Simulation summary

With r²SCAN, we obtain for orthorhombic Sc₂AuZn₃ in Pmm2 a maximum ρλ over the transport axes of 23.7 ×10⁻¹⁶ Ω m².